Calculations on NaLiTe (P4/nmm) with DFT-PBEsol yield a density of 3.553 g/cm³, a mean distance to the nearest neighbour of 2.903 Å, a lattice constant a of 4.490 Å, a lattice constant c of 7.305 Å and a mean distance from Na to its 9 nearest neighbours of 3.309 Å.
Calculations on BaPbHfSnO₆ (P4mm) (1 + 1 superlattice) with vdW-DF-cx yield a mean electron mass of 0.40 electron masses.
With DFT (LDA), we obtain for an isolated sheet of BiSbSe₂Te (two layers, parallel, Se over Sb) an ionization potential of 5.51 eV.
With SevenNet-0 (machine-learned potential), we obtain for ordered NbAs₀.₅P₀.₅ (Cm) an energy of formation of -0.79 eV per atom.
With DFT-PBEsol, we obtain for Mg₂ZnCdO₄ (P4̄m2) (1 + 1 superlattice) an elastic constant C44 of 52.14 GPa, a Poisson's ratio (Hill average) of 0.372, a longitudinal speed of sound in a polycrystal of 5.986 km/s, a transverse speed of sound in a polycrystal of 2.698 km/s and an elastic Debye temperature of 386.8 K.
Calculations on an isolated sheet of zirconium(IV) sulfide (two layers, parallel, S over a deeper S) with PBE+rVV10L yield an electron affinity of 5.39 eV.
With PBE+D3(BJ), we obtain for a sheet of SnS2 (two layers, parallel, S over Sn) a theoretical band gap of 1.34 eV.
Calculations on CuGeO2 (P3m1) with MS2 yield a theoretical band gap of 0.00 eV.